First-principles data

Task: estimate the r2SCAN result for SnCd3Se3Te (Pmmm).
Answer: calculated band gap 0.00 eV